| crystal | space group | case | method | total magnetization of the cell [μ_B] | largest on-site spin moment [μ_B] |
|---|---|---|---|---|---|
| Al4C2SSe | I-4 | Sb substituting for Se, 1 in 8 | DFT-PBEsol | 1 | 0.215 |